First-principles data

r2SCAN+rVV10 run on HfBr4 adsorbed on bare W(110), coverage 0.88 per nm², reacted: split into HfBr2 (on W) and 2 × Br (on W), 2 Br-Hf bonds opened (remark: this method missed its lab check; other products may be lower) finished: adsorption energy with surface reaction, referenced to the gas-phase molecule (exothermic negative) = -3.89 eV
rev-vdW-DF2 run on CH3CH(CH3)O/γ-TiAl(110) (Al-terminated), surface cell area 1.37 nm² (remark: not checked against measurements) finished: mean formation energy per adsorbate at 0.7 per nm², referenced to CH4(g), H2O(g) and H2(g) = 0.62 eV, mean formation energy per adsorbate at 1.5 per nm², referenced to CH4(g), H2O(g) and H2(g) = 0.64 eV, mean formation energy per adsorbate at 2.2 per nm², referenced to CH4(g), H2O(g) and H2(g) = 0.65 eV, mean formation energy per adsorbate at 2.9 per nm², referenced to CH4(g), H2O(g) and H2(g) = 0.67 eV, mean formation energy per adsorbate at 3.7 per nm², referenced to CH4(g), H2O(g) and H2(g) = 0.66 eV, mean formation energy per adsorbate at 4.4 per nm², referenced to CH4(g), H2O(g) and H2(g) = 0.66 eV
ωB97X-D3(BJ) run on gaseous Al(allyl)2, name: bis(allyl)aluminium finished: stockholder (Hirshfeld) charge on Al = 0.30 e, least positive Hirshfeld charge on one allyl ligand = -0.18 e, most positive Hirshfeld charge on one allyl ligand = -0.12 e, Hirshfeld spin density on Al = 0.66, lowest Hirshfeld spin population on one allyl ligand = 0.13, highest Hirshfeld spin population on one allyl ligand = 0.2
r2SCAN+rVV10 run on a-SiO2 slab with 4.1 surface OH per nm², reaction [C4H7O2]* + HfCl4 → Cl* + [C4H7O2]HfCl3 at a full inhibitor layer of butanoic acid (bound by nPrCOOH + OH* → C4H7O2* + H2O; 3.4 per nm²), less one molecule per cell,, 1.45 nm² supercell (remark: not checked against measurements; one patch of a glass that a learned potential made; the slab has a lower form) finished: adsorbed-product state energy with respect to the isolated reactants = -0.32 eV
LAK on r2SCAN geometries run on reduced-density amorphous InGaZnO4 (ρ = 5.24 g cm⁻³), O atom (bonded to 3 In and 1 Ga at 1.84 to 2.34 Å), pristine structure from quench run 8 (remark: such values missed their lab check; a learned potential made the glass) finished: ¹⁷O quadrupole coupling constant (C_Q) = -2.03 MHz
DFT (PBEsol) run on rutile-type TiO2–HfO2 superlattice with (001) interfaces, period of 2 + 2 cation planes, zero-stress cell, I-4 symmetry, axes of the ideal rutile cell with a ≤ b, single domain, constant strain, T = 0 K (remark: the same calculation in r2SCAN+rVV10 missed its lab check; functionals give different space groups; undoped rutile TiO2 comes out much too soft) finished: εr (E ⊥ layers, between ±1 MV/cm) = 56.8, polarization change ΔP⊥ under 1 MV/cm applied normal to the layers = 4.94 μC cm⁻², dielectric energy density under a field of 1 MV/cm applied normal to the layers = 2.46 J/cm³
r2SCAN-D4//ωB97X-D3(BJ) run on cleavage of the RhF2–OH bond in gas-phase RhF2(OH) (remark: not checked against measurements) finished: BDE(0 K) = 2.49 eV
DFT (PBEsol) run on antipolar orthorhombic (Pbca) HfO2 with Ce on 6.25% of the cation sites, with the dopants filling adjacent cation planes in turn, normal to the polar phase's b axis, stress-free, Hf30Ce2O64 cell (remark: not checked against measurements) finished: energy referenced to the polar Pca21 structure = -13.4 meV per formula unit